DFT results

compound; case; theory; remark; minimum energy thermochemically required for the reaction at 0 K [eV]
Cl⁻ formation from gaseous SiCl(NH2) by electron-induced ion-pair dissociation, leaving Si(NH2)⁺; -; CCSD(T)//ωB97X-D3(BJ); not checked against measurements; 7.77
gas-phase DI channel e⁻ + RhHCl2 → 2e⁻ + RhCl2⁺ + H; -; PBE0-D3(BJ)//ωB97X-D3(BJ); "not checked against measurements; a ground state's spin is unsure"; 12.26
the gas-phase dissociative electron attachment e⁻ + GeMe3(acac) → GeMe2(acac)⁻ (rearranged) + CH3; acac: acetylacetonato; r²SCAN-D4//ωB97X-D3(BJ); not checked against measurements; 0.92
the gas-phase dissociative ionization e⁻ + TaCl4(acac) → TaCl3(acac)⁺ + Cl + 2 e⁻; acac: acetylacetonato; B2GP-PLYP-D3(BJ)//ωB97X-D3(BJ); not checked against measurements; 9.99
dissociative ionization of gaseous CdS by electron impact to give Cd + S⁺ + 2 e⁻; -; PBE0-D3(BJ)//ωB97X-D3(BJ); not checked against measurements; 11.47
dissociative attachment (e + HBr → Br⁻ + H, gas phase); -; B2GP-PLYP-D3(BJ)//ωB97X-D3(BJ); not checked against measurements; 0.32
gas-phase dissociative ionization e⁻ + BMe3(AsH3) → BMe2(AsH3)⁺ + CH3 + 2 e⁻; -; PBE0-D3(BJ)//ωB97X-D3(BJ); not checked against measurements; 9.19
gas-phase dissociative electron attachment e⁻ + B(NMe3) → B⁻ + NMe3; -; ωB97M-V//ωB97X-D3(BJ); not checked against measurements; 0.58
gas-phase dissociative electron attachment e⁻ + BMe2F → BMe2 + F⁻; -; PBE0-D3(BJ)//ωB97X-D3(BJ); not checked against measurements; 3.89
gas-phase dissociative ionization e⁻ + SiMeF → SiMe + F⁺ + 2 e⁻; -; CCSD(T)//ωB97X-D3(BJ); not checked against measurements; 23.64
gas-phase dissociative electron attachment e⁻ + InMe(PH3) → InMe⁻ + PH3; -; PBE0-D3(BJ)//ωB97X-D3(BJ); not checked against measurements; -0.05
dissociative electron attachment to gas-phase IrCl(CO)2 yielding Ir(CO)2⁻ + Cl; -; PBE0-D3(BJ)//ωB97X-D3(BJ); not checked against measurements; 1.96
gas-phase DEA channel TaCl5(NH3) + e⁻ → TaCl5⁻ + NH3; -; ωB97M-V//ωB97X-D3(BJ); not checked against measurements; -1.52
gas-phase dissociative ionization e⁻ + Si(allyl)(OMe)3 → Si(allyl)(OMe)2⁺ (rearranged) + OCH3 + 2 e⁻; -; B2GP-PLYP-D3(BJ)//ωB97X-D3(BJ); not checked against measurements; 11.07
gas-phase DEA channel Fe(OH)2 + e⁻ → Fe(OH)⁻ + OH; -; CCSD(T)//ωB97X-D3(BJ); not checked against measurements; 3.43
gas-phase dissociative ionization e⁻ + Bi(OtBu) → Bi + OtBu⁺ (rearranged) + 2 e⁻; -; r²SCAN-D4//ωB97X-D3(BJ); not checked against measurements; 8.15